Computed values

aluminum nitride, Mn substituting for Al (Mn_Al), charge +1, spin 3/2, about Cs symmetry, nucleus: Al with 4 N at 1.87 to 1.94 Å, 3.05 Å from the atom with the most spin, mean of 2 alike | HSE06 hybrid DFT (remark: the isotropic part lacks core polarization) | ²⁷Al principal hyperfine constant A_ii (smallest in magnitude): 2.66 MHz | ²⁷Al principal hyperfine constant A_ii (middle in magnitude): 2.86 MHz | aluminum-27 A-tensor principal value with the largest magnitude: 5.19 MHz